Computed values

| Formula | System | Functional | Remark | Result |
|---|---|---|---|---|
| gaseous AlEtCl⁺ | singlet, cation of: chloro(ethyl)aluminium | ωB97X-D3(BJ) | - | Hirshfeld charge on the Al atom 0.92 e; Hirshfeld charge on the ethyl ligand 0.11 e; Hirshfeld charge on the Cl atom -0.03 e |
| gaseous AlH3(NEtMe2)⁺ | doublet, cation of: (ethyldimethylamine)trihydridoaluminium (DMEAA) | ωB97X-D3(BJ) | - | Hirshfeld charge on the Al atom 0.51 e; least positive Hirshfeld charge on one lone H on the central Al -0.12 e; most positive Hirshfeld charge on one lone H on the central Al 0.00 e; Hirshfeld charge on the ethyldimethylamine ligand 0.61 e; Hirshfeld spin population on the Al atom 0.30; lowest Hirshfeld spin population on one lone H on the central Al 0.00 |
| gaseous AlMe3(OMe2)⁺ | doublet, cation of: (dimethyl ether)trimethylaluminium | ωB97X-D3(BJ) | - | Hirshfeld charge on the Al atom 0.56 e; least positive Hirshfeld charge on one methyl ligand -0.11 e; most positive Hirshfeld charge on one methyl ligand 0.24 e; Hirshfeld charge on the dimethyl ether ligand 0.43 e; Hirshfeld spin population on the Al atom 0.12; lowest Hirshfeld spin population on one methyl ligand 0.05 |
| gaseous AlH2(NiPr2)⁻ | doublet, anion of: (diisopropylamido)dihydridoaluminium | ωB97X-D3(BJ) | the ion is at best metastable | Hirshfeld charge on the Al atom -0.07 e; Hirshfeld charge on each lone H on the central Al -0.23 e; Hirshfeld charge on the diisopropylamido ligand -0.47 e; Hirshfeld spin population on the Al atom 0.76; Hirshfeld spin population on each lone H on the central Al 0.04; Hirshfeld spin population on the diisopropylamido ligand 0.14 |